First-principles data

Crystal	Space group	Case	Method	Result
Sn3Ge3Se2Te4	Cm	at 1.5 GPa	r2SCAN+rVV10	lattice constant a 21.81 Å; length of lattice vector b 4.203 Å; lattice parameter c 7.508 Å; mass density 6.338 g/cm^3; average nearest-neighbor distance ⟨d_NN⟩ 2.839 Å; d_min(Ge–first shell) 2.822 Å
AlB₂N₃	No. 115	+1.5% equibiaxial strain in (001)	DFT-HSE06	lattice constant a 2.740 Å; lattice parameter c 11.74 Å; mass density 3.415 g/cm^3; average nearest-neighbor distance ⟨d_NN⟩ 1.669 Å; d_min(Al–first shell) 1.817 Å; longest Al bond length in the first coordination shell 1.826 Å
HfTeH₂	No. 166	-	r2SCAN+rVV10	lattice constant a 3.578 Å; lattice parameter c 31.61 Å; mass density 8.760 g/cm^3; average nearest-neighbor distance ⟨d_NN⟩ 2.260 Å
Hf₂TaSe₃Te₃	No. 156	-	r2SCAN+D3(BJ)	lattice constant a 3.754 Å; lattice parameter c 19.61 Å; mass density 8.030 g/cm^3; average nearest-neighbor distance ⟨d_NN⟩ 2.735 Å; d_min(Se–first shell) 2.627 Å; longest Se bond length in the first coordination shell 2.671 Å
HfRu₂B₂	No. 139	-	DFT-r2SCAN	lattice constant a 3.732 Å; lattice parameter c 8.629 Å; mass density 11.12 g/cm^3; average nearest-neighbor distance ⟨d_NN⟩ 2.202 Å; d_min(Hf–first shell) 2.801 Å; longest Hf bond length in the first coordination shell 2.852 Å
AgSe	No. 12	-	DFT-r2SCAN	lattice constant a 7.388 Å; length of lattice vector b 3.813 Å; lattice parameter c 6.809 Å; mass density 7.048 g/cm^3; average nearest-neighbor distance ⟨d_NN⟩ 2.568 Å; Se–neighbour distance averaged over the 3 closest atoms 2.569 Å
Ta5NbC3	P3m1	-	DFT-r2SCAN	lattice constant a 3.114 Å; lattice parameter c 14.85 Å; mass density 13.76 g/cm^3; average nearest-neighbor distance ⟨d_NN⟩ 2.189 Å
PbSn3Se4	Cmmm	-	DFT-r2SCAN	lattice constant a 8.567 Å; length of lattice vector b 12.11 Å; lattice parameter c 4.284 Å; mass density 6.569 g/cm^3; average nearest-neighbor distance ⟨d_NN⟩ 3.012 Å; Se–neighbour distance averaged over the 6 closest atoms 3.029 Å